Calculated properties

AlIn3P4 (P-43m) by r2SCAN+rVV10 -> formation energy from the elements -0.44 eV/atom